{"compound": "BaYAuTeSe2(130)", "space_group": "Cmcm, orthorhombic", "system": "outermost layer Au, subsurface Ba", "method": "r2SCAN+rVV10", "specific surface energy [J/m^2]": 0.51}
{"compound": "1T-NbSe2(0001)", "system": "outermost layer Se, subsurface Nb", "method": "r2SCAN+rVV10", "specific surface energy [J/m^2]": 0.21}
{"compound": "C7H6AgF3N4O3S(100)", "space_group": "P2_1, monoclinic", "system": "outermost layer CO, subsurface F", "method": "r2SCAN+rVV10", "specific surface energy [J/m^2]": 0.14}
{"compound": "MgHfZn4(0001)", "space_group": "P6/mmm, hexagonal", "system": "outermost layer half a plane of Mg, subsurface 2 Zn", "method": "DFT (r2SCAN)", "specific surface energy [J/m^2]": 1.16}
{"compound": "Cs2KMoF6(100)", "space_group": "Fm-3m, cubic", "system": "outermost layer half a plane of Cs, subsurface F", "method": "r2SCAN+U", "specific surface energy [J/m^2]": 0.39}
{"compound": "Ni2MnGa", "space_group": "I4/mmm", "system": "(001) surface, ending in half a plane of MnGa over 2 Ni", "method": "DFT (r2SCAN)", "specific surface energy [J/m^2]": 2.18}
{"compound": "Sr2Sb2O2S3(001)", "space_group": "C2/m, monoclinic", "system": "outermost layer half a plane of S, subsurface Sb", "method": "DFT (r2SCAN)", "specific surface energy [J/m^2]": 0.29}
{"compound": "MnSc2TeO8(021)", "space_group": "Cmmm, orthorhombic", "system": "outermost layer half a plane of TeO2, subsurface O", "method": "r2SCAN+U", "specific surface energy [J/m^2]": 1.32}
{"compound": "CoSnTeO6(10-12)", "space_group": "P-31c, trigonal", "system": "outermost layer 2 O, subsurface O", "method": "r2SCAN+U", "specific surface energy [J/m^2]": 1.09}
{"compound": "C10H4O4Pb(100)", "space_group": "P-1, triclinic", "system": "outermost layer PbO (out of PbCO3), subsurface half a plane of H, C, O, CO2 (out of PbCO3) and 2 C", "method": "r2SCAN+rVV10", "specific surface energy [J/m^2]": 0.20}
{"compound": "BiSiTe3", "space_group": "P-31m", "system": "(11-26) surface, ending in 1.5 Te (out of BiSiTe3) over Si0.5Te1.5 (out of BiSiTe3), BiSi0.5Te1.5 (out of BiSiTe3), BiSiTe1.5 (out of BiSiTe3) and BiSiTe3", "method": "r2SCAN+rVV10", "specific surface energy [J/m^2]": 0.30}
{"compound": "IrP3O9", "space_group": "P-1", "system": "(01-1) surface, ending in O over P", "method": "DFT (r2SCAN)", "specific surface energy [J/m^2]": 1.04}
{"compound": "Mg2ZnO3", "space_group": "P-3m1", "system": "(10-11) surface, ending in half a plane of Zn over O", "method": "DFT (r2SCAN)", "specific surface energy [J/m^2]": 1.53}
{"compound": "BaGeSiS4", "space_group": "P21/m", "system": "(001) surface, ending in 2 S over BaGeSi", "method": "r2SCAN+rVV10", "specific surface energy [J/m^2]": 0.30}
{"compound": "SnS", "space_group": "Cmcm", "system": "(010) surface, ending in Sn over S", "method": "r2SCAN+rVV10", "specific surface energy [J/m^2]": 0.11}
{"compound": "La2Y3Pd2(100)", "space_group": "C2/m, monoclinic", "system": "outermost layer half a plane of Y, subsurface Y and LaPd", "method": "DFT (r2SCAN)", "specific surface energy [J/m^2]": 0.96}
{"compound": "EuPdH3(111)", "space_group": "Pm-3m, cubic", "system": "outermost layer half a plane of Pd, subsurface EuH3", "method": "DFT (r2SCAN)", "specific surface energy [J/m^2]": 0.96}
{"compound": "ZrS", "space_group": "P4/nmm", "system": "(110) surface, ending in ZrS over ZrS", "method": "DFT (r2SCAN)", "specific surface energy [J/m^2]": 0.71}
{"compound": "TaNb4Mo5(110)", "space_group": "P4/mmm, tetragonal", "system": "outermost layer TaNb4Mo5, subsurface TaNb4Mo5", "method": "DFT (r2SCAN)", "specific surface energy [J/m^2]": 2.78}
{"compound": "MgZn3Se4(001)", "space_group": "I-42m, tetragonal", "system": "outermost layer half a plane of Zn, subsurface 2 Se", "method": "DFT (r2SCAN)", "specific surface energy [J/m^2]": 0.57}
{"compound": "La5Ir2O12", "space_group": "C2/m", "system": "(100) surface, ending in 2 La over 4 O", "method": "DFT (r2SCAN)", "specific surface energy [J/m^2]": 1.24}
{"compound": "CoGaAl2(001)", "space_group": "Cmcm, orthorhombic", "system": "outermost layer Al, subsurface CoGa", "method": "DFT (r2SCAN)", "specific surface energy [J/m^2]": 1.65}
{"compound": "CuMoF6(010)", "space_group": "P-1, triclinic", "system": "outermost layer F, subsurface F and F", "method": "r2SCAN+U", "specific surface energy [J/m^2]": 0.20}
{"compound": "RhSbP(010)", "space_group": "P2_1/c, monoclinic", "system": "outermost layer SbP, subsurface Rh", "method": "DFT (r2SCAN)", "specific surface energy [J/m^2]": 1.22}